DFT results

[PET-OMat-S (machine-learned potential)] InGaSc2Al2N6 in Cm: Debye temperature (elastic) = 556.4 K
[LDA] BiSb3Te6, neutral Te-on-Sb antisite defect (site 1 of 3) in a sheet, 20-atom supercell, referenced to the pure elements: formation energy E_f = 0.9 eV
[revPBE] Pb2TiSnO6 in Fm-3m: mean atomic volume = 14 Å³/atom
[PBEsol+D3(BJ)] AlBr3 in C2/m, two-dimensional crystal, 2-layer-thick film: VBM depth below vacuum = 6.6 eV
[PBEsol] YScTaNbO8 in P2: mean atomic volume = 12 Å³/atom
[PBE] ordered AlP0.5As0.5 in R3m, (11-20) facet, t_film = 9.9 Å: average distance from each atom to its closest neighbor = 2.386 angstrom, slab thickness between the outermost nuclei = 8.560 angstrom, shortest interatomic distance = 2.333 angstrom
[MACE-MPA-0 (machine-learned potential)] CoB in Pnma, (001) facet, t_film = 5.8 Å: surface formation energy = 2.5 J m⁻²
[LAK] MgAl3 in Cmmm, neutral Mg-site vacancy, supercell of 32 atoms: DOS within ~0.4 eV of EF = 0.357 states/eV per atom